amorphous InGaZnO$_4$ with a low mass density of 5.53 g cm⁻³, Zn atom (bonded to 4 O; to 3 O without the defect; 2.27 Å from the defect) at interstitial H (charge -1; as a hydroxyl; nearest metals Zn at 2.3 Å, Zn at 2.4 Å, Ga at 3.0 Å, In at 3.0 Å and Zn at 3.0 Å) / HSE06 on r2SCAN geometries (remark: such values missed their lab check; a learned potential made the glass; metals trap two of the electrons, and in HSE06 such forms are almost never as stable as charge +1; includes a lasting rearrangement of the glass) / ⁶⁷Zn quadrupole coupling constant (C_Q) -13.6 MHz
a-InGaZnO (In:Ga:Zn = 5:1:3), Zn atom (neighbours O at 1.89, 1.90 and 1.90 Å; nearest metal Zn at 3.06 Å; 2.28 Å from the defect) at an O vacancy (charge +2; the missing O was bonded to 2 In and 2 Zn; nearest metals Zn at 2.3 Å, In at 2.6 Å, Zn at 2.8 Å, In at 2.8 Å and Ga at 3.1 Å) / HSE06 on r2SCAN geometries (remark: such values missed their lab check; a learned potential made the glass; includes a lasting rearrangement of the glass) / ⁶⁷Zn quadrupole coupling constant (C_Q) 55.6 MHz / asymmetry parameter of the nuclear quadrupole interaction 0.26
amorphous In-Zn oxide (In:Zn = 1:1), Zn atom (bonded to 4 O at 1.88 to 2.30 Å), defect-free, quenched sample 2 / r2SCAN with semicore states (remark: such values missed their lab check; a learned potential made the glass) / ⁶⁷Zn quadrupole coupling constant (C_Q) 30.3 MHz
amorphous In-Zn oxide (In:Zn = 1:5), Zn atom (bonded to 5 O at 2.06 to 2.09 Å), defect-free, quenched sample 1 / LAK on r2SCAN geometries (remark: such values missed their lab check; a learned potential made the glass) / ⁶⁷Zn quadrupole coupling constant (C_Q) 15.0 MHz